DFT-HSE06 predicts that Li$_3$PS$_3$ [R3m] has a mass density of 1.927 g/cm3, a mean NN distance of 2.265 Å, a lattice parameter a of 10.20 Å, a length of lattice vector c of 4.246 Å and an average of the 14 shortest interatomic distances from the Li site of 3.217 Å.

DFT-HSE06 predicts that HfRu2Sn [Fm-3m] (on the lattice of TiRu2Sn) (remark: doubtful) has a calculated E$_{gap}$ of 0.41 eV.

WC gives VNiSb [F-43m] (at 2.5 GPa) a calculated E$_{gap}$ of 0.00 eV.

DFT (LDA) predicts that Hf3CN2 [P-3m1] has a mean atomic volume of 11.4 Å³/atom.

DD-RSH-CAM gives Al$_3$BN$_4$ [P$\bar{4}$3m] (under biaxial strain of -0.5% in the (110) plane) a calculated E$_{gap}$ of 5.54 eV.

DFT-r2SCAN predicts that Cu$_{10}$CoNi intermetallic [I4/mmm] has a min. optical phonon freq. at Γ (imag. as negative) of 91.48 cm-1.

DFT-r2SCAN predicts that Na$_2$Cd$_2$SSe$_2$ [C2/m] (remark: without LO-TO splitting) has a top zone-centre optical mode of 323 cm-1.

DFT-PBEsol gives TiCu$_3$ intermetallic [Pm$\bar{3}$m] (constrained to the TiPd$_3$ lattice) a min. optical phonon freq. at Γ (imag. as negative) of 96.78 cm-1.

evGW@r²SCAN gives In2GaAl2As5 [I-4m2] (on the lattice of In2GaAl2P5) a calculated minimum direct energy gap of 1.837 eV.

DFT-PBEsol gives NaLa2TaO6 [P21/c] (+1.5% shear strain between [010] and [100]) a strain energy of 0.521 meV/atom and a σ$_{shear}$ of 0.812 GPa.

PET-MAD-S 1.6 (machine-learned potential) gives the cadmium lead telluride Cd$_3$PbTe$_4$ [Pmm2] a min. optical phonon freq. at Γ (imag. as negative) of 17.42 cm-1.

HISS gives ordered Sn$_{0.1}$Si$_{0.4}$Ge$_{0.5}$ [Imm2] a calculated E$_{gap}$ of 0.96 eV.

DFT-HSE06 gives MnRuNiAl intermetallic [F$\bar{4}$3m] an electronic density of states near the Fermi level (within about 0.2 eV) of 0.350 states/eV per atom, a spin polarization near the Fermi level of 26.37 % and a maximum site-projected spin moment of 3.986 Bohr magnetons.

vdW-DF-cx predicts that KPN2 [Fd-3m] (on the lattice of RbPN2) has a calculated minimum direct energy gap of 2.079 eV.

DFT-PBEsol gives BaSr$_2$In$_3$Sn$_3$H$_3$ [R3] an average electron effective mass of 0.20 m0.

DFT-r2SCAN gives NiRhAl$_2$ intermetallic [I$\bar{4}$m2] an electronic density of states near the Fermi level (within about 0.2 eV) of 0.466 states/eV per atom and a mean Fermi velocity ⟨v$_F$⟩ of 4.857 10⁵ m/s.

r²SCAN+SOC gives TaNbMo intermetallic [I4/mmm] an electronic density of states near the Fermi level (within about 0.4 eV) of 0.918 states/eV per atom and a mixing energy relative to TaMo$_2$ and TaNb$_2$ in the P4/mmm structure of 16.81 meV/atom.

DFT-r2SCAN gives SrCuGa intermetallic [P6$_3$/mmc] a mean atomic volume of 23.8 Å³/atom.

DFT (LDA) gives the barium gallium niobium oxide Ba$_2$GaNbO$_6$ [Fm$\bar{3}$m] a mean atomic volume of 12.7 Å³/atom.

DFT-PBEsol gives Nb$_8$NiRu$_3$ intermetallic [C2/m] (remark: doubtful: it relaxed to a cell whose proportions differ from the given one's by over 8%) a mean atomic volume of 16.0 Å³/atom.

DFT-PBEsol gives LiZrPdIn intermetallic [F$\bar{4}$3m] (remark: doubtful) a total (electronic + ionic) dielectric constant of 28.5.

DFT (LDA) predicts that the rubidium magnesium cadmium arsenide Rb$_2$MgCdAs$_2$ [P$\bar{4}$m2] (remark: doubtful: it includes the strain energy of another functional's geometry) has a heat of formation of -0.57 eV/atom.

DFT-PBEsol predicts that NaScPb2O6 [R3] (+1% biaxial strain in the (10-10) plane) has a mean atomic volume of 13.5 Å³/atom.

DFT (LDA) predicts that BaIr2Si2 [I4/mmm] has an electronic density of states near the Fermi level (within about 0.2 eV) of 0.262 states/eV per atom.

DFT-HSE06 predicts that AgRhPdZn intermetallic [F$\bar{4}$3m] has a calculated E$_{gap}$ of 0.00 eV.

BLYP predicts that VNi2Si2 [I4/mmm] has an electronic density of states near the Fermi level (within about 0.2 eV) of 0.531 states/eV per atom, a spin polarization near the Fermi level of -43.22 % and a maximum site-projected spin moment of 0.947 Bohr magnetons.

DFT-PBEsol gives Ni$_5$Al intermetallic [Cmmm] (ε_[001] = -3%, uniaxial) an electronic density of states near the Fermi level (within about 0.2 eV) of 1.128 states/eV per atom, a spin polarization near the Fermi level of -43.03 %, a maximum site-projected spin moment of 0.299 Bohr magnetons, a strain energy of 3.974 meV/atom and an axial stress under uniaxial loading (tensile positive) of -3.853 GPa.

r²SCAN+D3(BJ) gives the potassium sodium vanadium oxide KNa$_2$VO$_4$ [I$\bar{4}$2m] a calculated minimum direct energy gap of 4.322 eV.

sX-LDA gives Cs2O8IBr [I-4m2] a mean atomic volume of 19.1 Å³/atom.

DFT-PBEsol predicts that barium pyroarsenate (Ba$_2$As$_2$O$_7$) [Imma] has a bulk elastic modulus of 138 GPa.

DFT-PBEsol predicts that the lithium ruthenium fluoride LiRuF$_6$ [R$\bar{3}$] has a heat of formation of -2.10 eV/atom.

DFT-HSE06 gives Ni3Sn [I4/mmm] (remark: without LO-TO splitting) a top zone-centre optical mode of 261 cm-1.